Simulation summary

[r²SCAN] monoclinic thallium vanadium sulfide (TlV5S8) in Cm, monoclinic: gap slope with pressure = -6.5 meV/GPa, computed gap slope with log volume = 0.43 eV, computed least direct gap slope with log volume = -0.31 eV, log moment slope with log volume = 0.47, hydrostatic bulk modulus = 65.2 GPa
[r2SCAN+rVV10] orthorhombic barium bismuth bromide (Ba4BiBr3) in Cmmm, orthorhombic: mean Bader charge (Ba) = 1.22 e, mean Bader charge (Bi) = -1.89 e, mean Bader charge (Br) = -1.00 e
[r2SCAN+rVV10] trigonal Rb2Pb2AsP in P3m1, trigonal: nearest neighbours (Pb–P) = 2.76 Å, nearest neighbours (Pb–As) = 2.80 Å, nearest neighbours (Rb–P) = 3.30 Å, nearest neighbours (Rb–As) = 3.34 Å
[r²SCAN] SrIr2As2 in I4/mmm: electrons per atom (filled shells, Ir 5d) = 7.9, band centre from the Fermi level (filled shells, Ir 5d) = -3.64 eV, electrons per atom (filled shells, As 4s) = 1.7, band centre from the Fermi level (filled shells, As 4s) = -12.30 eV, electrons per atom (filled shells, As 4p) = 3.7, band centre from the Fermi level (filled shells, As 4p) = -4.91 eV